Computed values

r2SCAN run on CsK2Br3 in Immm, (010) surface, 10.3 Å film finished: electron affinity = 1.06 eV
rev-vdW-DF2 run on tetragonal WCrCo2 in P4/mmm, No. 123, Ta_W defect, 1 in 8 finished: D(E) averaged from about 0.4 eV below to about 0.4 eV above E_F = 0.935 states/eV per atom
r²SCAN-L run on monoclinic Sc4PSe2S in P2/m, No. 10, neutral Va_Se defect (site 2 of 2), 32-atom cell, from the pure elements (remark: doubtful: it includes the strain energy of another functional's geometry) finished: E_form = 3.97 eV
r2SCAN run on monoclinic AlBiS2 in P2/c, No. 13, (110)-oriented surface, 9.6 Å film finished: electron affinity = 4.61 eV